{"compound": "manganese metal (Mn)", "space_group": "Im3̄m", "method": "MEAM (force field)", "structural energy difference relative to the P4132 form [meV atom⁻¹]": 15.26}